MgMnVTe₃ (P6̄c2); r2SCAN+rVV10; magnetic moment per atom: 0.00 Bohr magnetons per atom
Eu3O3Br2 (R-3m); PBE; crystallographic density Dx: 6.28 g cm⁻³; E_compound − E_competing phases: -23 meV per atom; cohesive energy per atom: 4.90 eV/atom; electronic density of states at the Fermi level N(EF): 2.44 per eV per atom
CaCoSi₃ (Cmmm); r2SCAN; atomic volume: 16.6 A^3/atom
TlFeO₂ (R3); r2SCAN+U; atomic volume: 18.2 A^3/atom
Cr₃NiAs₄ (Pmma); PBE; largest local moment: 2.23 μ_B; volume magnetization μ0M: 0.00 T; magnitude of the spin polarisation P at the Fermi energy: 0.0 %; energy change from FM to the most stable non-FM ordering: -61 meV per magnetic atom
CaHfF₆ (Fm3̄m); r2SCAN0; atomic volume: 19.1 A^3/atom
BiCd₂VO₆ (Cmc2₁); r2SCAN; crystallographic density Dx: 6.87 g cm⁻³; E_compound − E_competing phases: -5 meV per atom; cohesive energy per atom: 4.42 eV/atom
Hf₂PbB (P6₃/mmc); r2SCAN; crystallographic density Dx: 12.43 g cm⁻³; cohesive energy per atom: 6.00 eV/atom; electronic density of states at the Fermi level N(EF): 0.25 per eV per atom